yttrium molybdenum selenide YMo6Se8 (R-3), neutral Mo_Se (next to 4 Mo), 30-atom cell
functional: r2SCAN meta-GGA
mean outward shift of the defect site's first shell of neighbours: 0.002 Å
largest shift of a host atom: 0.435 Å

barium yttrium palladium oxide Ba2YPdO6 (Fm-3m), neutral V_Pd, 40-atom cell
functional: r2SCAN meta-GGA
mean outward shift of the defect site's first shell of neighbours: 0.105 Å
largest shift of a host atom: 0.110 Å

sodium cadmium tin oxide Na2CdSnO4 (P2/m), neutral V_Na (site 1 of 2), 32-atom cell
functional: r2SCAN meta-GGA
mean outward shift of the defect site's first shell of neighbours: 0.056 Å
largest shift of a host atom: 0.116 Å

intermetallic ScPdCuSn (F-43m), neutral Pd_Cu, 32-atom cell
functional: r2SCAN meta-GGA
mean outward shift of the defect site's first shell of neighbours: 0.020 Å
largest shift of a host atom: 0.032 Å

Cd3SSe2 (P3m1), neutral V_Cd (site 6 of 6), 36-atom cell
functional: r2SCAN meta-GGA
mean outward shift of the defect site's first shell of neighbours: -0.211 Å
largest shift of a host atom: 0.242 Å

titanium manganese selenide Ti4MnSe8 (I-4m2), neutral Mn_Ti, 26-atom cell
functional: DFT (PBEsol)
mean outward shift of the defect site's first shell of neighbours: -0.103 Å
largest shift of a host atom: 0.248 Å

intermetallic Zr4Au3In (P4/mmm), neutral Zr_In, 32-atom cell
functional: r2SCAN meta-GGA
mean outward shift of the defect site's first shell of neighbours: 0.005 Å
largest shift of a host atom: 0.035 Å

Hf3Rh4In (R-3m), neutral Hf vacancy (14-fold site), 32-atom cell
functional: r2SCAN meta-GGA
mean outward shift of the defect site's first shell of neighbours: 0.001 Å
largest shift of a host atom: 0.165 Å